Calculations on Li2ZrMoO6 in R3 with AM05+U yield a theoretical bandgap of 2.86 eV. Calculations on GeSi2 in C2/m with PBE0@PBE yield a theoretical bandgap of 1.66 eV. Calculations on an atomically thin sheet of NbReS4 (strained +0.8% along both in-plane axes) with HSE06@PBE yield a theoretical bandgap of 1.57 eV. Calculations on ordered Hf0.25Zr0.25Ti0.5O2 in Pm with DFT-PBEsol yield a theoretical bandgap of 2.80 eV.